Simulation summary

Ga5CuPtBa in No. 44 by r2SCAN → Cu–Ga nearest-neighbor distance 2.32 Å, Pt–Ga nearest-neighbor distance 2.42 Å, Ba–Cu nearest-neighbor distance 3.38 Å
CoO2H2 in No. 12 by HSE06 → calculated minimum direct band gap 4.11 eV
FeSrN3 in No. 63 by GW (G0W0 from HSE06) → calculated energy gap 1.61 eV
K2OHBr in No. 11 by r2SCAN → calculated minimum direct band gap 4.29 eV
ZnFeMn2C in No. 123 by r2SCAN → electric field gradient V_zz at Zn -0.52 ×10²¹ V/m², zinc electric field gradient (EFG) asymmetry parameter 0.72, magnitude of C_Q(Zn) 1.52 MHz, highest-frequency Zn NQR line 0.421 MHz, electric field gradient V_zz at C -0.70 ×10²¹ V/m², carbon electric field gradient (EFG) asymmetry parameter 0.49
Sn4Pt2Ni in No. 12 by r2SCAN → ρλ figure of merit along the worst transport axis 18.1 ×10⁻¹⁶ Ω m²
Rb2Na2CmO4 in No. 12 by r2SCAN shifted to the HSE06 gap → n(589 nm) at 22° from the a axis 1.78, real part of the refractive index at 589 nm with the electric field 17° off the b axis 1.80, RI at 589 nm (60° from the c axis) 2.03
TiZrBa2S6 in No. 166 by r2SCAN shifted to the HSE06 gap → calculated absorption onset relative to the band gap 0.53 eV, direct optical absorption onset E_onset at 10 μm⁻¹ 1.66 eV, 589 nm absorption coefficient due to k-conserving transitions 26 per μm, ideal solar cell efficiency η (thickness L = 0.5 μm, direct absorption) 15.6 %
IrY4Te2S in No. 10 by r2SCAN+rVV10 → small-sphere absorption in water over the 400–700 nm range 9.8 μm²/μm³, small-sphere absorption in water over the 700–1350 nm range 13 μm²/μm³
AuBa3 in No. 123 by r2SCAN → Ba 5d projected DOS at the Fermi level (states/eV per Ba atom) 0.78, Au 5d projected DOS at the Fermi level (states/eV per Au atom) 0.042
C10H18Cl2O2 in No. 4 by r2SCAN+rVV10 → C 2p orbital occupancy per atom 2.9, occupied C 2p band centre relative to the VBM -4.09 eV, H 1s orbital occupancy per atom 0.7, occupied H 1s band centre relative to the VBM -4.61 eV, O 2p orbital occupancy per atom 4.8, occupied O 2p band centre relative to the VBM -3.24 eV
Ga2Zn2Pd2Mg in No. 166 by r2SCAN (remark: metallic, and in good metals electrons carry most of the heat) → ratio of bulk to shear moduli (K/G) 2.70, longitudinal sound velocity v_L 4.48 km s⁻¹, transverse sound velocity 2.23 km s⁻¹, Debye-averaged speed of sound 2.50 km s⁻¹, Debye temperature T_D 298 K, minimal lattice thermal conductivity (k_min) 0.79 W/(m K)
Ni5FeP in No. 123 by r2SCAN → modulus of rigidity 97.4 GPa, Young modulus 253 GPa, Poisson's ratio 0.30, crystal density 8.05 g/cm^3, bulk modulus 208 GPa, universal anisotropy index (5G_V/G_R + K_V/K_R − 6) 0.30
IrBaLi2Cl8 in No. 2 by r2SCAN+rVV10 → m_h* at 14° from [01−1] 5.0 mₑ, hole effective mass at 14° from the normal to the bc plane 6.2 mₑ, m_h* at 12° from [011] 20 mₑ
TiNiRh4Zn2 in P4/mmm by r2SCAN → magnetization 0.24 T, spin polarization ratio at the Fermi level 27 %
Ga2Fe4Mn2C in No. 123 by r2SCAN → heat of formation -0.09 eV/atom